Computed values

Q: What does ωB97M-V/SMD//B3LYP-D4 give for the aqueous cleavage of the B-O bond of BF2-OSi(OH)3 (a cluster model of borosilicate glass) by HF with H3O⁺ (3 further explicit waters, etchant at 1 mol/L, its parts already together, associative path) (remark: this method missed its lab check; no saddle was found, so a constrained structure stands in for it)?
A: The electronic energy of the third transition state relative to the separated reactants (B-O breaks) is -27.1 kJ/mol.

Q: What does ωB97M-V/SMD//B3LYP-D4 give for the aqueous oxidation of the Ge-Ge bond of GeH(GeH3)(OH)-GeH3 (a cluster model of germanium) by peracetic acid (3 further explicit waters, etchant at 1 mol/L, multistep oxidation) (remark: this method missed its lab check; probably too high, as this functional overestimates saddles with a long O-O bond)?
A: The electronic energy of the third transition state relative to the separated reactants (Ge-O forms, Ge-Ge breaks and O-O breaks) is 50.2 kJ/mol.